Li2MgH4 in Fd-3m | a learned potential, on a structure that the potential relaxed and DFT didn't | MLIP-relaxed volume (no DFT relaxation): 9.38 A^3/atom | MLIP formation energy (MLIP-relaxed structure, no DFT relaxation): -0.353 eV/atom | ΔE_MLIP vs. competing phases (MLIP-relaxed, not DFT-relaxed): 32 meV/atom
Bi2HgS4 in Fd-3m | r2SCAN meta-GGA | mass density: 6.52 g cm⁻³ | E_hull (compound itself excluded from the hull): 58 meV/atom | cohesive energy per atom: 2.74 eV/atom [observed: Bi2HgS4 (grumiplucite, C2/m): density 7 g/cm³ (calculated from X-ray cell)]
HLi2 in R-3m | r2SCAN meta-GGA | mass density: 0.70 g cm⁻³ | E_hull (compound itself excluded from the hull): 37 meV/atom | cohesive energy per atom: 2.10 eV/atom | total DOS at the Fermi energy: 0.15 per eV per atom
Ge2Th in Cmmm | phonons alone in PBEsol, at 300 K | electron mean free path at 300 K: 6.9 nm
CrNdO4Sr in I4mm | r2SCAN+U | volume per atom: 13 A^3/atom
Te3Zr2 in R3m | r2SCAN+D4 (remark: the magnetic order is undecided) | largest local moment: 0.39 μ_B | magnetization: 0.13 T | magnitude of the spin polarisation of the Fermi-level density of states: 34 % | lowest energy among non-FM spin configurations, referenced to FM: 1 meV per magnetic atom
Hf3Te2 in I4/mmm | GGA-PBEsol | resistivity of a square wire of width 8 nm at 300 K: 66.0 μΩ cm
AsO4Tl3 in P63 | r2SCAN+rVV10 | min ω_opt(Γ): 37 cm-1 | highest optical phonon frequency for q → 0 including the nonanalytic term: 817 cm-1
YAgS2 in P-3m1 | r2SCAN meta-GGA | r2SCAN electronic dielectric constant: 7.54
hexagonal BiO4P | DD-r2SCANH with spin-orbit coupling | calculated band gap Eg: 6.3 eV [observed: BiO4P (phase not stated): optical gap 4.2 eV (Tauc-type extrapolation, hydrothermal powder, UV-Vis diffuse reflectance)]
AgGaPt2 in I4/mcm | r2SCAN meta-GGA | formation energy per atom: -0.4 eV/atom
B2LiTc2 in P4/mbm | GGA-PBEsol | net spin moment: 0.0 μ_B/atom